Simulation summary

Formula, Case, Method, Remark, Result
glassy Ga2O3, "Ga atom (neighbours O at 1.83, 1.89, 1.91 and 1.96 Å; nearest metal Ga at 3.00 Å; 1.88 Å from the defect) at an O vacancy (charge +1; the missing O was bonded to 3 Ga; nearest metals Ga at 1.6 Å, Ga at 1.9 Å, Ga at 2.3 Å, Ga at 3.0 Å and Ga at 3.7 Å)", r2SCAN, not checked against measurements; a learned potential made the glass; this method's Ga and In couplings were 30 to 70% too small in two measured radicals; the isotropic part lacks core polarization; this form is never the stable one in HSE06, ⁶⁹Ga isotropic HFC constant 357 MHz; ⁶⁹Ga principal HFCC (smallest in magnitude) 334 MHz; principal ⁶⁹Ga HFCC (middle in magnitude) 337 MHz; principal ⁶⁹Ga hyperfine coupling constant of largest magnitude 399 MHz
electron-induced loss of a singly charged hydrogen cation from gas-phase SbHCl2 leaving neutral SbCl2 and 2 free electrons, -, r2SCAN-D4//ωB97X-D3(BJ), not checked against measurements, thermochemical threshold Eth(0 K) 16.12 eV
reaction 2 Ni(Me-amd)2(g) + 1/2 Si2H6(g) → Ni2Si(s) + 4 CH3NC(CH3)NCH2(g) + 7/2 H2(g), "Me-amd: N,N'-dimethylacetamidinate", r2SCAN+rVV10//rev-vdW-DF2, "this method missed its lab check, putting depositions too far uphill", "reaction energy from total electronic energies 2.44 eV; ΔrG at 200 °C, pi = 1 bar for every gas -1.51 eV; ΔrG at 300 °C, pi = 1 bar for every gas -2.19 eV; ΔrG at 400 °C, pi = 1 bar for every gas -2.88 eV"
O at an interstitial site in amorphous In-Ga-Zn oxide (In:Ga:Zn = 4:1:1 at. ratio), site-averaged, HSE06 (relaxed in HSE06), "a learned potential made the glass; not checked against measurements, and a related check on crystals missed", effective U of the defect -0.70 eV